Computed values

According to r²SCAN, the (210) surface of VNiSi [Pnma] has an E<sub>surf</sub> of 2.23 J m⁻². At the r²SCAN level, the (100) surface of K3La(O2)3 [P213] shows an E<sub>surf</sub> of 0.42 J m⁻². At the r²SCAN level, the Ca<sub>3</sub>Ta<sub>4</sub>O<sub>12</sub>F<sub>2</sub>(0001) surface [R-3m, no. 166] shows an E<sub>surf</sub> of 1.41 J m⁻². According to r²SCAN, the (116) surface of BeAl2SnN4 [I-42m] (remark: may be polar) has an E<sub>surf</sub> of 2.49 J m⁻². At the r²SCAN level, the (120) surface of MgMo5Zn4Al10 [I4/m] shows an E<sub>surf</sub> of 2.07 J m⁻². At the r²SCAN level, the Er<sub>4</sub>Mg<sub>3</sub>Si<sub>2</sub>(130) surface [Cmmm, no. 65] shows an E<sub>surf</sub> of 1.09 J m⁻². According to r²SCAN, the (101) surface of CaLuCuS3 [Pnma] (another cut) has an E<sub>surf</sub> of 0.62 J m⁻². At the r²SCAN level, the Lu<sub>2</sub>NiSi<sub>6</sub>(221) surface [C2/m, no. 12] (spin polarisation off) shows an E<sub>surf</sub> of 1.51 J m⁻². According to r²SCAN, the Sr<sub>16</sub>Bi<sub>7</sub>PdPtSc<sub>7</sub>O<sub>48</sub>(111) surface [P1, no. 1] (remark: may be polar) has an E<sub>surf</sub> of 1.21 J m⁻². According to r²SCAN+rVV10, the (001) surface of LiInI2 [I-42d] (remark: perhaps lowered by a distortion) has an E<sub>surf</sub> of 0.18 J m⁻². At the r²SCAN level, the Na<sub>2</sub>ZnGeO<sub>4</sub>(110) surface [Pc, no. 7] (remark: may be polar) shows an E<sub>surf</sub> of 0.78 J m⁻². According to r²SCAN, the (001) surface of Rb3Ca2SbO6 [C2/m] has an E<sub>surf</sub> of 0.56 J m⁻². At the r²SCAN+rVV10 level, the (11-21) surface of TlInTeO6 [P321] (remark: may be polar) shows an E<sub>surf</sub> of 1.32 J m⁻². According to r²SCAN, the ZrPdSb(101) surface [Pnma, no. 62] has an E<sub>surf</sub> of 1.20 J m⁻². According to r²SCAN, the (110) surface of Ta3N5 [Cmcm] has an E<sub>surf</sub> of 1.24 J m⁻². At the r²SCAN level, the (3-1-21) surface of Ti6Ru6OsAl [R-3] shows an E<sub>surf</sub> of 3.07 J m⁻². According to r²SCAN+rVV10, the ordered TlBr<sub>0.25</sub>Cl<sub>0.75</sub>(100) surface [Im-3m, no. 229] has an E<sub>surf</sub> of 0.35 J m⁻². According to r²SCAN+rVV10, the Pb<sub>2</sub>InTe<sub>2</sub>Br(041) surface [Cmcm, no. 63] has an E<sub>surf</sub> of 0.29 J m⁻². At the GGA-PBEsol level, the Na<sub>2</sub>Mo<sub>2</sub>O<sub>7</sub>(110) surface [C2/m, no. 12] shows an E<sub>surf</sub> of 0.21 J m⁻². According to r²SCAN, the Sc<sub>3</sub>Zr<sub>2</sub>Ni<sub>5</sub>Sn<sub>5</sub>(051) surface [Imm2, no. 44] (spin polarisation off) has an E<sub>surf</sub> of 1.60 J m⁻². According to r²SCAN+rVV10, the CsLa<sub>3</sub>Al<sub>2</sub>Si<sub>2</sub>Te<sub>2</sub>(0001) surface [R-3m, no. 166] has an E<sub>surf</sub> of 0.50 J m⁻². According to r²SCAN+rVV10, the GeS<sub>2</sub>(001) surface [P4<sub>2</sub>/nmc, no. 137] has an E<sub>surf</sub> of 0.15 J m⁻². At the r²SCAN level, the (30-1) surface of Hf2V3N5 [C2/m] shows an E<sub>surf</sub> of 1.60 J m⁻². At the r²SCAN+rVV10 level, the (111) surface of Sn2Ta2O7 [Fd-3m] (remark: may be polar) shows an E<sub>surf</sub> of 1.46 J m⁻².